The F–Sc complex (F_O–Sc_Hf) in HZO (HfZrO4) (#7) (polar orthorhombic phase, Hf and Zr in alternate (001) planes, charge +1, spin 1/2, on the O site with 2 Hf and 1 Zr at a mean 2.11 Å, about C1 symmetry, nucleus: F with 1 Sc at 2.15 Å, 1 Hf at 2.26 Å and 1 Zr at 2.27 Å, part of the defect, 2.95 Å from the atom with the most spin) was studied in HSE06 (remark: a lower, rearranged state exists; in a test radical the isotropic part was over 25% off the all-electron value), where its ¹⁹F isotropic hyperfine interaction A_iso equals -2.57 MHz and its ¹⁹F axial hyperfine parameter (A∥ − a_iso)/2 equals 1.93 MHz.

The Mn–F complex (Mn_Ga–F_i) in wurtzite gallium nitride (#186) (charge +1, spin 1, about Cs symmetry, nucleus: F with 1 Mn at 1.85 Å and 2 Ga at 2.03 Å, part of the defect, 1.85 Å from the atom with the most spin) was studied in PBEsol on HSE06 geometries (remark: may be spin-contaminated; in a test radical the isotropic part was over 25% off the all-electron value), where its ¹⁹F isotropic hyperfine interaction A_iso equals 15.5 MHz and its ¹⁹F axial hyperfine parameter (A∥ − a_iso)/2 equals -6.28 MHz.

The F–H complex (F_O–H_i) in theta-alumina (charge -1, spin 1/2, on the O site with 3 Al at a mean 1.83 Å, about C1 symmetry, nucleus: F with 3 Al at 1.88 to 2.02 Å and 1 H at 2.05 Å, part of the defect, 1.93 Å from the atom with the most spin) was studied in DD-PBE0 on HSE06 geometries (remark: this charge is never the stable one), where its ¹⁹F isotropic hyperfine interaction A_iso equals 856 MHz, its ¹⁹F axial hyperfine parameter (A∥ − a_iso)/2 equals 53.7 MHz and its local spin population from Voronoi analysis equals 0.067 electrons.